* WMoS2Se2 (Pm), 2D sheet, 1L: PBE+rVV10L E_vac − E_VBM 5.50 eV
* 2H-WTe2 (P63/mmc), sheet, 3 layers: LDA cleavage energy E_cl 0.23 J m-2
* AuTlI4 (P2_1/c), 2D sheet, 1L: rev-vdW-DF2 E_vac − E_CBM 5.41 eV
* ZrLi (P4/nmm): PBE density of states within about 0.2 eV of the Fermi energy 0.852 states/eV per atom, average v_F 2.572 10⁵ m/s
* ordered Sn0.25Ge0.75 (P3m1), Ga substituting for Ge (site 3 of 9), site fraction 1/27: WC (remark: doubtful: it includes the strain energy of another functional's geometry) ΔE_sub -0.08 eV
* calcium pernitride (I4/mmm), (100) surface plane, t_film = 8.9 Å: PBE+D4 (remark: doubtful: it includes the strain energy of another functional's geometry) surface energy γ 0.78 J m-2
* InGaMgO4 (R3m), Pb substituting for In, site fraction 1/4: r2SCAN+rVV10 (remark: doubtful) total spin moment per cell 0.125 μ_B, largest local magnetic moment (spin contribution) 0.021 μ_B
* defect chalcopyrite zinc indium selenide, neutral In-on-Zn antisite defect, referenced to the elemental phases, 35 atoms per supercell, biaxial ε_∥ = -1% in (001): MACE-MPA-0 (machine-learned potential) formation energy 0.31 eV
* Sn2ZnO3 (P2_1/m): PBE+D3(BJ) formation energy -1.23 eV atom⁻¹
* LiMg6MnO8 (P4/mmm), neutral vacancy on the O sublattice (next to 2 Li and 4 Mg), 32 atoms/cell: PBEsol density of states within about 0.4 eV of the Fermi energy 0.103 states/eV per atom, electron spin polarization in an energy window around E_F 36.31 %, total spin moment per cell 8.019 μ_B, largest local magnetic moment (spin contribution) 3.594 μ_B
* diamond (carbon), (111) surface plane, H-terminated 4.1 Å slab: LDA E_vac − E_VBM 4.32 eV
* Ni3Zn2O8 (P6_3mc), neutral vacancy on the Zn sublattice (6-fold site), 26 atoms/cell: r2SCAN total spin moment per cell 1.999 μ_B, largest local magnetic moment (spin contribution) 0.425 μ_B
* ordered Sc0.75In0.25N (P4/mmm), (110) surface plane, t_film = 11.4 Å: PBE mean nearest-neighbor separation 2.219 Å, slab thickness d between the centres of the outermost atoms 9.289 Å, minimum distance between any two atoms 2.163 Å
* TiSTe (P3m1): LDA density of states within about 0.2 eV of the Fermi energy 0.441 states/eV per atom, average v_F 3.278 10⁵ m/s
* diniobium pentoxide (Pmmn): RPBE calculated minimum direct band gap 2.967 eV [lab value: Nb2O5 (orthorhombic, Pbam): band gap = 3.5 eV]
* GeSb2Se2Te2 (R3m): rev-vdW-DF2 (remark: doubtful: the gap is so narrow that the bands may be crossed or inverted) calculated minimum direct band gap 0.100 eV
* vanadium aluminium carbide MAX phase (P6_3/mmc), Sn substituting for Al, site fraction 1/8: PET-MAD-S 1.6 (machine-learned potential) ΔE_sub 0.74 eV
* ordered Hf0.8Ti0.2N (I4/mmm), (110) surface plane, t_film = 8.9 Å: RPBE density of states within about 0.2 eV of the Fermi energy 0.411 states/eV per atom
* CoNiSi4, film, in (11-20) orientation,, film thickness ~9 Å, {110}-oriented with respect to the parent cubic axes, Ru in place of the outermost Co: r2SCAN density of states within about 0.2 eV of the Fermi energy 0.358 states/eV per atom
* In6Se5S (Cm), sheet, 2 layers: r2SCAN+rVV10 conduction-band effective mass 0.18 m_e
* ordered In0.5Ga0.5Se (R3m): revTPSS (remark: doubtful: it includes the strain energy of another functional's geometry) formation energy -0.50 eV atom⁻¹
* HfNbW2C3 (R3m), neutral vacancy on the W sublattice (6-fold site), relative to the pure elements, supercell of 28 atoms: PBE formation energy 2.79 eV
* gallium monoarsenide (P3m1): HSE03 calculated largest energy gap near the Fermi level 0.855 eV, calculated energy gap between occupied and unoccupied states 0.855 eV [lab value: GaAs (sphalerite, F-43m): band gap = 1.43 eV (at Γ)]
* CaPbHf2O6 (I-42m): PBE calculated E_gap 3.40 eV